orthorhombic Ba2CuGe3 in Fmmm, neutral copper on the germanium site (site 1 of 2), 24-atom cell; GGA-PBEsol; density of states within about 0.4 eV of the Fermi level 0.484 states/eV per atom
trigonal MgLaNi2Ga2 in P-3m1; r²SCAN; density of states within about 0.4 eV of the Fermi level 0.585 states/eV per atom
Ta3WSe8, neutral selenium-site vacancy (site 3 of 4) in a sheet, 36-atom cell; MS-PBEl; density of states within about 0.4 eV of the Fermi level 0.449 states/eV per atom
tetragonal CaFeCoC2 in I-4m2, carbon-site boron, 10% B; MS1; density of states within about 0.4 eV of the Fermi level 0.382 states/eV per atom
LaZnC in C2/m, Ga substituting for Zn, 1 in 8; GGA-PBEsol; density of states within about 0.4 eV of the Fermi level 0.643 states/eV per atom
orthorhombic LaInAl in Pnma, neutral aluminum-site vacancy, 24-atom cell; HSEsol; density of states within about 0.4 eV of the Fermi level 0.573 states/eV per atom
trigonal Hf3Zr2WSi6C12 in P31m; LDA; density of states within about 0.4 eV of the Fermi level 0.254 states/eV per atom
Mg2Ta2Ir3 in R-3m, neutral Ta-on-Mg antisite, 28-atom cell; r²SCAN; density of states within about 0.4 eV of the Fermi level 0.356 states/eV per atom